HfNb3V7Mo [R3m] was studied in r²SCAN, where its maximum magnetic moment on an individual atom equals 0.11 Bohr magnetons, its saturation magnetization equals 0.06 T and its absolute spin polarisation at the Fermi level equals 13 %.